Calculated properties

Within HSE06, the (11-20) facet of AlAsInP (R3m) (film thickness 8.2 Å) is found to have an IP of 5.7 eV.